Calculated properties

tetragonal Heusler Rh2CoSb was studied in WC, where its orbital moment of the most magnetic element equals 0.142 μB.
Within DFT-r2SCAN, HfMnCoPt (Pmmm) (remark: doubtful: it relaxed to a cell whose proportions differ from the given one's by over 8%) is found to have an orbital moment of the most magnetic element of 0.021 μB, a Poisson's ratio (Hill average) of 0.303, a longitudinal speed of sound in a polycrystal of 4.444 km/s, a transverse speed of sound in a polycrystal of 2.364 km/s and an elastic Debye temperature of 315.6 K.
TaRuCoGa (F-43m) was studied in DFT-PBEsol, where its orbital moment of the most magnetic element equals 0.037 μB.
Within DFT-PBEsol, Mn3Si (Fm-3m) (+0.5% biaxial strain in the (001) plane) (remark: doubtful) is found to have an orbital moment of the most magnetic element of 0.012 μB, an energy relative to the unstrained cell of 0.429 meV/atom and a mean in-plane stress, positive in tension of 1.464 GPa.
Within DFT-PBEsol, Ni2Cu (P-3m1) (+0.75% biaxial strain in the (0001) plane) is found to have an orbital moment of the most magnetic element of 0.039 μB, an energy relative to the unstrained cell of 1.580 meV/atom and a mean in-plane stress, positive in tension of 3.045 GPa.
Rh2CoGe (I4/mmm) (on the lattice of Rh2CoSn) was studied in DFT-PBEsol, where its orbital moment of the most magnetic element equals 0.130 μB.
Within DFT-PBEsol, Mn2NiZnC (P4/mmm) is found to have an orbital moment of the most magnetic element of 0.057 μB, a Poisson's ratio (Hill average) of 0.379, a longitudinal speed of sound in a polycrystal of 6.107 km/s, a transverse speed of sound in a polycrystal of 2.695 km/s and an elastic Debye temperature of 410.3 K.
FeNi2Ag (P4/mmm) (on the lattice of FePd2Ag) was studied in DFT-PBEsol, where its orbital moment of the most magnetic element equals 0.065 μB.
Within DFT-r2SCAN, Mn3Sn (P6_3/mmc) (at 4 GPa) (remark: doubtful) is found to have an orbital moment of the most magnetic element of 0.007 μB.
Within DFT (LDA), CrMn2Co (Fm-3m) (+0.8% biaxial strain in the (110) plane) (remark: doubtful) is found to have an orbital moment of the most magnetic element of 0.018 μB, an energy relative to the unstrained cell of 1.785 meV/atom and a mean in-plane stress, positive in tension of 3.411 GPa.
Within DFT-r2SCAN, Mn4N (Pm-3m) (-1.5% biaxial strain in the (110) plane) (remark: doubtful) is found to have an orbital moment of the most magnetic element of 0.001 μB, an energy relative to the unstrained cell of 3.638 meV/atom and a mean in-plane stress, positive in tension of -3.454 GPa.
Co2GaGe (Fm-3m) (+0.75% uniaxial strain along [111]) was studied in DFT-PBEsol, where its orbital moment of the most magnetic element equals 0.026 μB, its energy relative to the unstrained cell equals 0.311 meV/atom and its uniaxial stress, positive in tension equals 1.138 GPa.
TaMnIrNi (Pmmm) was studied in DFT-r2SCAN (remark: doubtful), where its orbital moment of the most magnetic element equals 0.020 μB.
MnRhCoSi (F-43m) (-1% biaxial strain in the (001) plane) was studied in DFT-PBEsol, where its orbital moment of the most magnetic element equals 0.020 μB, its energy relative to the unstrained cell equals 2.079 meV/atom and its mean in-plane stress, positive in tension equals -2.741 GPa.
FeNiAu2 (P4mm) was studied in DFT (LDA), where its orbital moment of the most magnetic element equals 0.078 μB.
CoAg (R-3m) (+1.6% biaxial strain in the (0001) plane) was studied in DFT (LDA), where its orbital moment of the most magnetic element equals 0.095 μB, its energy relative to the unstrained cell equals 7.102 meV/atom and its mean in-plane stress, positive in tension equals 5.183 GPa.